We ran DFT (r2SCAN) on Zn-doped Σ7 (321)[-111] symmetric tilt grain boundary in fcc Ir (Ir substitutional site, 0.5 Å off the boundary plane, 1 solute/0.83 nm²) (remark: this method missed its lab check) and found that its segregation energy from a substitutional site in bulk Ir (negative if bound) is -0.05 eV.